{"formula": "Ge4 Se9", "sg": "Pca2₁, No. 29", "case": "point defect F_Se, 4a site at (0.15, 0.34, 0.48)", "xc": "r2SCAN+rVV10 with HSE06 band edges", "unpaired electrons (charge +1)": 0.00, "unpaired electrons (charge 0)": 1, "unpaired electrons (charge -1)": 0.00}